First-principles data

crystal	space group	case	method	net magnetic moment [μB per atom]
YCrO3	Pm-3m	in the YTiO3 lattice	PBEsol	0.60